crystal	case	functional	remark	site-projected s spin magnetisation (PAW sphere) [electrons]	p-orbital spin population in the atom's PAW sphere [electrons]	spin-up minus spin-down d occupation in the atom's PAW sphere [electrons]
amorphous InGaZnO4 (cooled at 3 K/ps)	Ga atom (neighbours O at 1.82, 1.86, 1.86 and 1.96 Å; nearest metal In at 3.01 Å; 2.01 Å from the defect) at an O vacancy (charge +1; the missing O was bonded to 1 In, 1 Ga and 2 Zn; nearest metals In at 1.7 Å, Ga at 2.0 Å, Zn at 2.3 Å, Zn at 2.6 Å and Ga at 3.5 Å)	LAK on r²SCAN geometries	a learned potential made the glass; this form is never the stable one in HSE06	-0.003	-0.003	0.004